* monoclinic HfO2 (P21/c), La on Hf's site next to W on Hf's site, in its lowest form at each charge: DFT-HSE06 (remark: the supercell may bias an open shell's anisotropy; it may have changed its form; not checked against measurements) (+1/0) charge transition level above the VBM at -2% biaxial strain in the (001) plane 3.232 eV
* monoclinic zirconium(IV) oxide, C replacing O next to La replacing Zr (C(O)–La(Zr)), lowest-energy structure taken separately for each charge: DFT-HSE06 (remark: the supercell may bias an open shell's anisotropy; it may have changed its form; not checked against measurements) (0/-1) charge transition level above the VBM at -2% biaxial strain in the (001) plane 3.522 eV